HSE run on 4H-SiC (space group P63mc), As on Si's site next to vanadium (V, which isn't a vacancy) on Si's site, 4H polytype, charge 0, spin 1, on the hexagonal site of Si and the quasi-cubic site of Si, about Cs symmetry, nucleus: Si with 4 C at 1.83 to 1.91 Å, 3.1 Å from the atom with the most spin, mean of 2 alike (remark: the isotropic part lacks core polarization) finished: ²⁹Si isotropic hyperfine coupling constant = -13.7 MHz, anisotropic ²⁹Si hyperfine constant b (A∥ = a + 2b) = -0.92 MHz